compound	space group	system	experimental value	theory	result
1T-GeS2	P-3m1	-	GeS2 (phase not stated): band gap 3.4 eV	DD-r2SCANH with spin-orbit coupling	calculated band gap 1.5 eV
Al<sub>3</sub>W<sub>4</sub>B<sub>4</sub>	P4<sub>2</sub>/nmc	-	-	r2SCAN+rVV10	magnetization M 0.0 Bohr magnetons per atom
Sn<sub>2</sub>Nb<sub>3</sub>Ta<sub>2</sub>Ti	C2	-	-	r²SCAN	volume 18 Å3/atom
GePH	R3m	-	-	HSE06+D3	volume 17 Å3/atom
Mo<sub>2</sub>LuO<sub>6</sub>	Pna2<sub>1</sub>	-	-	r2SCAN+U	volume 12 Å3/atom
InY<sub>3</sub>Te<sub>6</sub>	Cmc2<sub>1</sub>	-	-	r2SCAN+rVV10	magnetization M 0.0 Bohr magnetons per atom
WMoN	P4/nmm	-	-	r²SCAN	shear modulus 145 GPa; Young's modulus 381 GPa
Sc2SiS	I41/amd	(100) surface	-	r²SCAN	electron work function 4.1 eV